First-principles data

Q: What does HSE give for Hg2OS (space group I-42d)?
A: The energy of formation is -0.15 eV/atom.